{"compound": "FeSnRuO₆ (100)", "space_group": "P4₂nm, tetragonal", "system": "outermost layer 3 O, subsurface FeSnRu", "method": "r2SCAN", "azimuthally averaged tensile surface stress [N/m]": -0.9}
{"compound": "greenockite (cadmium sulphide)", "system": "(213̄0) surface, outermost layer CdS, subsurface CdS", "method": "r2SCAN+rVV10", "azimuthally averaged tensile surface stress [N/m]": 0.1}
{"compound": "BaNbRhAs₂ (001)", "space_group": "I4̄m2, tetragonal", "system": "outermost layer a half-occupied layer of Ba, subsurface As", "method": "r2SCAN", "azimuthally averaged tensile surface stress [N/m]": 0.9}
{"compound": "Y₂Ni₃PdGa₄ (112)", "space_group": "P4̄m2, tetragonal", "system": "outermost layer NiGa, subsurface Y₂NiPdGa₂", "method": "r2SCAN", "azimuthally averaged tensile surface stress [N/m]": 1.4}
{"compound": "K₂Na₂IrO₄ (102̄)", "space_group": "P2₁/c, monoclinic", "system": "outermost layer K, subsurface Na", "method": "r2SCAN", "azimuthally averaged tensile surface stress [N/m]": 0.5}
{"compound": "Tl₆SCl₄ (101)", "space_group": "P4/mnc, tetragonal", "system": "outermost layer Cl, subsurface Tl", "method": "r2SCAN+rVV10", "azimuthally averaged tensile surface stress [N/m]": 0.0}
{"compound": "YMnGe", "space_group": "Pnma", "system": "(100) surface, ending in Y over Mn", "method": "r2SCAN", "azimuthally averaged tensile surface stress [N/m]": 1.1}
{"compound": "GdRu₂P₂ (001)", "space_group": "I4/mmm, tetragonal", "system": "outermost layer a half-occupied layer of Gd, subsurface P", "method": "r2SCAN", "azimuthally averaged tensile surface stress [N/m]": 1.3}
{"compound": "Sr2RuO5", "space_group": "Pnma", "system": "(101) surface, ending in 2 O over Sr, O and Sr2RuO3", "method": "r2SCAN", "azimuthally averaged tensile surface stress [N/m]": 0.4}
{"compound": "Zn2Sn2Sb3P", "space_group": "C2", "system": "(100) surface, ending in half a plane of Sb over ZnSn", "method": "r2SCAN+rVV10", "azimuthally averaged tensile surface stress [N/m]": 0.9}
{"compound": "UTe₄Br₅ (001)", "space_group": "P1̄, triclinic", "system": "outermost layer Br, subsurface Br and Br", "method": "r2SCAN+rVV10", "azimuthally averaged tensile surface stress [N/m]": 0.2}
{"compound": "Mn2FeGe3", "space_group": "Cmmm", "system": "(010) surface, ending in half a plane of FeGe over Ge", "method": "r2SCAN", "azimuthally averaged tensile surface stress [N/m]": 0.4}
{"compound": "half-Heusler ErPtBi (100)", "system": "outermost layer a half-occupied layer of Pt, subsurface ErBi", "method": "r2SCAN", "azimuthally averaged tensile surface stress [N/m]": 0.3}
{"compound": "LaRh₃Si₂ (010)", "space_group": "Imma, orthorhombic", "system": "outermost layer a half-occupied layer of LaRh, subsurface Si", "method": "r2SCAN", "azimuthally averaged tensile surface stress [N/m]": 1.5}
{"compound": "UPd₂Ga (110)", "space_group": "Pnma, orthorhombic", "system": "outermost layer PdGa, subsurface U", "method": "r2SCAN", "azimuthally averaged tensile surface stress [N/m]": 0.9}
{"compound": "Cs₅Cd₂Tl₁₁ (010)", "space_group": "Amm2, orthorhombic", "system": "outermost layer 2 Cs, subsurface 2 Tl", "method": "r2SCAN", "azimuthally averaged tensile surface stress [N/m]": 0.2}